{"formula": "BaPb2O3", "sg": "Immm", "xc": "DFT (PBEsol)", "E_f [eV/atom]": -1.57}
{"formula": "BiOF", "sg": "P6_3mc", "xc": "r2SCAN+D3(BJ)-ATM", "E_f [eV/atom]": -1.85}
{"formula": "lithium zinc hydride LiZnH3", "sg": "R-3c", "xc": "r2SCAN meta-GGA", "remark": "doubtful: two programs disagree under PBEsol", "static dielectric constant": 11.3}
{"formula": "Sr2SbBr", "sg": "I41/amd", "xc": "GLLB-SC", "hole effective mass (harmonic mean over directions) [m_0]": 0.598}
{"formula": "InSn", "sg": "P63/mmc", "xc": "HSE06 hybrid DFT", "remark": "without LO-TO splitting", "highest-frequency Γ mode without LO–TO splitting [cm⁻¹]": 129}
{"formula": "rubidium scandium selenide RbScSe2", "sg": "P-3m1", "xc": "r2SCAN meta-GGA", "conduction-band effective mass [m_0]": 0.78}
{"formula": "ReO3", "sg": "P4/mmm", "xc": "MS1", "theoretical bandgap [eV]": 0.00, "experiment": "ReO3 (Pm-3m): band gap 0 eV (metallic, no gap)"}
{"formula": "Ru-Al-Ni compound Ru3AlNi2", "sg": "P3m1", "xc": "HSE06 hybrid DFT", "B0 [GPa]": 250}
{"formula": "Co2Y2CSi2", "sg": "C2/m", "case": "external pressure of 1.5 GPa", "xc": "rMS-RPBEl", "density of electronic states g(E) within roughly 0.2 eV on either side of the Fermi level [states/eV per atom]": 0.573}
{"formula": "Cd3Zn3SeTe5", "sg": "P3m1", "case": "+3% uniaxial strain along [0001]", "xc": "r2SCAN meta-GGA", "average volume per atom [Å³ per atom]": 31.3}
{"formula": "Ba-Mg-Ag compound Ba3MgAg2", "sg": "P4/mmm", "xc": "AM05", "density of electronic states g(E) within roughly 0.2 eV on either side of the Fermi level [states/eV per atom]": 0.942}
{"formula": "B2 RuV", "sg": "Pm-3m", "case": "+4.5% [111] uniaxial strain, lateral dimensions fixed", "xc": "DFT (PBEsol)", "density of electronic states g(E) within roughly 0.2 eV on either side of the Fermi level [states/eV per atom]": 1.741, "⟨vF⟩ [10⁵ m/s]": 2.803, "E_strained − E_unstrained [meV per atom]": 30.50, "uniaxial normal stress (compression negative) [GPa]": 15.82}
{"formula": "PtPbS3Te", "sg": "P3m1", "xc": "r2SCAN+rVV10", "remark": "without LO-TO splitting", "highest-frequency Γ mode without LO–TO splitting [cm⁻¹]": 330}
{"formula": "InSbF6", "sg": "C2/m", "case": "+2.25% shear, axes [100] and [010]", "xc": "r2SCAN meta-GGA", "remark": "without LO-TO splitting", "highest-frequency Γ mode without LO–TO splitting [cm⁻¹]": 549}
{"formula": "Pt-Ag compound Pt2Ag3", "sg": "Immm", "xc": "DFT-LDA", "density of electronic states g(E) within roughly 0.2 eV on either side of the Fermi level [states/eV per atom]": 0.448}
{"formula": "Ir-Ni compound IrNi", "sg": "Pmmn", "case": "using the IrRh cell parameters", "xc": "r2SCAN meta-GGA", "density of electronic states g(E) within roughly 0.2 eV on either side of the Fermi level [states/eV per atom]": 1.441, "⟨vF⟩ [10⁵ m/s]": 2.496, "intraband plasma frequency ωp (isotropic average) [eV]": 4.944, "bulk resistivity × MFP, directional mean [10⁻¹⁶ Ω m²]": 6.992}
{"formula": "Li-Au-Zn compound Li3Au4Zn", "sg": "P4/mmm", "xc": "DFT (PBEsol)", "remark": "without LO-TO splitting", "highest-frequency Γ mode without LO–TO splitting [cm⁻¹]": 424}
{"formula": "Nb-Ru compound Nb2Ru", "sg": "C2/m", "xc": "AM05", "density of electronic states g(E) within roughly 0.4 eV on either side of the Fermi level [states/eV per atom]": 0.881}
{"formula": "zirconium titanium germanide ZrTiGe", "sg": "I4/mmm", "xc": "DFT (PBEsol)", "E_f [eV/atom]": -0.81}
{"formula": "Ta-Mo-Pt compound TaMo2Pt", "sg": "Ama2", "xc": "DFT (PBEsol)", "B0 [GPa]": 270}
{"formula": "ordered In0.25Ga0.5Al0.25As", "sg": "I-4", "xc": "HSE06 hybrid DFT", "theoretical direct band gap [eV]": 1.383}
{"formula": "ZnReO3", "sg": "R-3", "xc": "r2SCAN meta-GGA", "average volume per atom [Å³ per atom]": 10.3}
{"formula": "Ta-Rh compound TaRh", "sg": "P2_1/m", "xc": "DFT (PBEsol)", "B0 [GPa]": 251}
{"formula": "sodium lutetium ruthenium hydride NaLuRuH6", "sg": "F-43m", "xc": "DFT (PBEsol)", "lowest optical-branch frequency at the BZ center (negative for an imaginary mode) [cm⁻¹]": 142.9, "relative permittivity εr (electronic contribution, averaged over directions)": 5.623, "direction-averaged n(0)": 2.371, "Δn (ne − no)": 0.000}
{"formula": "BaAgInSn2", "sg": "Imm2", "xc": "DFT (PBEsol)", "lowest optical-branch frequency at the BZ center (negative for an imaginary mode) [cm⁻¹]": 38.36, "electron-phonon coupling strength λ": 0.419, "average distance an electron travels between collisions at 300 K [nm]": 7.994}
{"formula": "Ag-Sn compound Ag2Sn3", "sg": "P-3m1", "xc": "rev-vdW-DF2", "remark": "without LO-TO splitting", "highest-frequency Γ mode without LO–TO splitting [cm⁻¹]": 116}
{"formula": "C15 Ni2Y", "case": "in the CmNi2 lattice", "xc": "r2SCAN meta-GGA", "lowest optical-branch frequency at the BZ center (negative for an imaginary mode) [cm⁻¹]": 127.2}
{"formula": "BaMgPH", "sg": "P63mc", "xc": "DFT (PBEsol)", "B0 [GPa]": 46}
{"formula": "scandium silver selenide ScAgSe2", "sg": "C2/m", "xc": "DFT (PBEsol)", "polycrystalline transverse sound velocity [km s⁻¹]": 2.009, "θD from elastic constants [K]": 237.2}
{"formula": "Sr2GeO4", "sg": "I4/mmm", "case": "under biaxial strain of +0.5% in the (001) plane", "xc": "HSE06 hybrid DFT", "theoretical direct band gap [eV]": 4.911}
{"formula": "GaAl3P2Bi2", "sg": "R3m", "xc": "N12", "elastic stiffness constant C44 [GPa]": 26.75, "VRH Poisson's ratio": 0.280, "longitudinal wave speed cL in a polycrystal [km s⁻¹]": 4.290, "polycrystalline transverse sound velocity [km s⁻¹]": 2.371, "θD from elastic constants [K]": 267.9}
{"formula": "W-Ru-In compound WRu2In", "sg": "P4/mmm", "xc": "DFT (PBEsol)", "lowest optical-branch frequency at the BZ center (negative for an imaginary mode) [cm⁻¹]": 102.7}